DFT results

With GGA-PBEsol, we obtain for randomly distributed substitutional Os on Al sites in Os-Al compound Os2Al3 (#139) (6.0 per 100 lattice sites, or 10% of the Al sites, begun with parallel moments) a shortest distance from Os to the nearest Os of 2.48 Å, a shortest distance from Os to the nearest Al of 2.46 Å and a shortest distance from Al to the nearest Al of 2.62 Å.